Simulation summary

r2SCAN gives Ca2BeSc2N4 in I4/mmm a volume per atom of 12.8 Å3/atom.
AFQMC on the volume (against r²SCAN) gives lithium scandate in #141 a volume correction ΔV/V from AFQMC of -0.1 %.
r2SCAN gives PbPd2O2 in C2/c (no spin) a modulus of elasticity in shear of 27 GPa and an elastic modulus of 72 GPa.
r2SCAN gives CaAuPb in F-43m a volume per atom of 27.5 Å3/atom.
r²SCAN+rVV10 predicts that As2Ta3Te2 in #160 has a ΔHf of -0.53 eV/atom.
HSE06 predicts that KTeTl in #194 has a theoretical bandgap energy of 1.67 eV.
r²SCAN+rVV10 gives NO3WY in #9 a theoretical bandgap energy of 2.77 eV.
r²SCAN+rVV10 predicts that I7NbTa2 in #71 (treated as non-magnetic) has a volume per atom of 34.9 Å3/atom.
HSE06 gives barium hexafluoroplumbate in #166 a theoretical bandgap energy of 5.34 eV.
r2SCAN gives Ca4FeSe5 in #166 a theoretical lowest direct bandgap of 0.95 eV.
r2SCAN gives orthorhombic BaNi2P4 a calculated density of 5.12 g/cm^3, an energy relative to competing phases of -30 meV atom⁻¹, an energy of cohesion of 4.32 eV/atom and a density of states at the Fermi level of 0.271 per eV per atom.
r2SCAN gives C2N3V5 in #139 (treated as non-magnetic) a calculated density of 6.09 g/cm^3, an energy of cohesion of 6.21 eV/atom and a density of states at the Fermi level of 0.61 per eV per atom.
r2SCAN gives Mn2PtGa in I4/mmm a volume per atom of 14.6 Å3/atom.
r2SCAN predicts that MoSi4V in #123 has a calculated density of 5.53 g/cm^3, an energy relative to competing phases of 36 meV atom⁻¹, an energy of cohesion of 5.26 eV/atom and a density of states at the Fermi level of 0.27 per eV per atom.
r²SCAN+U gives CrO6U in #15 a calculated density of 4.56 g/cm^3 and an energy relative to competing phases of -12 meV atom⁻¹.
r2SCAN gives Cs6NaSbTe in #44 a ΔHf of -0.59 eV/atom.
an optimally tuned hybrid with spin-orbit coupling predicts that delafossite cuprous aluminate in #166 has a theoretical bandgap energy of 4.03 eV.
PBE gives sodium fluoroborate in #141 a theoretical lowest direct bandgap of 7.86 eV.
PBE predicts that Zr2Mn in I4/mcm has a largest atomic magnetic moment of 1.41 μ_B, a saturation magnetisation μ_0M_s of 0.00 T, a magnitude of the spin polarisation of the Fermi-level density of states of 0.0 % and an energy of the lowest non-ferromagnetic order relative to the ferromagnetic state of -26 meV per magnetic atom.
r2SCAN predicts that NiRuSi2U in #129 has a bulk modulus K of 159 GPa.
HSE06 predicts that marcasite FeTe2 in Pnnm has a theoretical bandgap energy of 1.09 eV. In experiments on FeTe2 (Pnnm), the band gap is 0.92 eV (thermal gap).
r2SCAN gives Al5H26K10Na5 in #44 a ΔHf of -0.30 eV/atom.
PBE gives BBe2NO2 in #156 a volume per atom of 6.6 Å3/atom.
r2SCAN predicts that ThMn4Al8 in I4/mmm has a largest atomic magnetic moment of 2.93 μ_B, a saturation magnetisation μ_0M_s of 0.00 T, a magnitude of the spin polarisation of the Fermi-level density of states of 0.0 % and an energy of the lowest non-ferromagnetic order relative to the ferromagnetic state of -8 meV per magnetic atom.